First-principles data

Crystal	Symmetry	Case	Theory	Remark	Result	experiment
NiW	No. 25	-	PET-OMat-S (machine-learned potential)	-	formation energy per atom 0.1 eV per atom	-
AlAs3Ga2	No. 44	+3% (001) biaxial strain	GFN1-xTB (tight binding)	-	lowest zone-centre optic mode frequency (negative when imaginary) 64.96 1/cm	-
Co5NbTa2Ti2	No. 123	+3% (110) biaxial strain	vdW-DF	-	mean density of states in a window of roughly ±0.2 eV centred on EF 1.223 states/eV per atom; ⟨σ∥⟩ (tension positive) 3.959 GPa	-
hcp Cu	P63/mmc	-	DFT-PBE	-	polycrystalline P-wave velocity 4.820 km s⁻¹; isotropic aggregate VS 2.374 km s⁻¹; Debye temperature derived from elastic moduli 346.6 K	Cu (3-layer polytype, Fm-3m): Debye temperature 315 K (calorimetric, Debye curve fitted where Cm = half of 3R); Cu (Fm-3m): longitudinal speed of sound 4700 m/s (typical value), transverse speed of sound 2.26 km/s (polycrystal, 293 K)
AuCo	No. 166	-	DFT-PBEsol	-	volume 14 Å3/atom	-
SnSe2 (tin diselenide)	-	isolated sheet	DFT-PBE	without LO-TO splitting	highest phonon wavenumber at q = 0 (without LO–TO splitting) 249 1/cm	-
AgCd2CCl	P4/mmm	+2.25% shear strain between [100] and [001]	DFT (r2SCAN)	-	average nearest-neighbor distance 2.428 Å; distance from silver to the closest atom in its first coordination shell 2.218 Å; distance from silver to the furthest atom in its first coordination sphere 2.218 Å	-
Ba2NbO6Ti	No. 123	[100], [001] shear strain component = +5.4%	DFT-PBEsol	-	average nearest-neighbor distance 2.160 Å; distance from titanium to the closest atom in its first coordination shell 2.017 Å; distance from titanium to the furthest atom in its first coordination sphere 2.020 Å	-
ScAlSe2Te	R3m	-	DFT (LDA)	-	average electron effective mass 0.42 m_e	-
HfO8Ta3	No. 148	-	DFT (r2SCAN)	-	mean density of states in a window of roughly ±0.4 eV centred on EF 0.631 states/eV per atom	-
CuRh	No. 187	-1% (0001) biaxial strain	CHGNet 0.3.0 (machine-learned potential)	-	volume 13 Å3/atom	-
S8Se2Sn5	No. 164	-	PBE+D3(BJ)	-	computed Eg (direct) 1.202 eV	-